{"formula": "adsorbate-free cubic-phase TaN(100) with structural distortion", "case": "surface Ta atom (bonded to H and 5 N; 0.6 Å below the adsorbate-free surface's top heavy atom; one of 4 alike) beside reacted SiH4 (split into SiH2 (on N and Ta) and 2 × H (on Ta)), coverage 0.65 per nm²", "xc": "RPBE ΔSCF on r²SCAN+rVV10 geometries", "remark": "its lab check passed, but had no case like this; the thin slab distorts; the surface is metastable, as it has a lower form; the slab is probably too thin, so it may be 0.4 eV off; its calibration, in a metal, may not carry over; other products may be lower", "core-level Ta 4f7/2 binding energy (from the Fermi level, calibrated to one measured line) [eV]": 23.55}